According to RPBE, P at the Σ3 (111)[1-10] symmetric tilt grain boundary (coherent twin) in fcc Cu (1.51 solute atoms per nm²) (remark: the same calculation in r2SCAN missed its lab check; the solute's site lies off the boundary plane) has a segregation energy from its most stable site in bulk Cu (negative if bound) (most stable site) of -0.02 eV.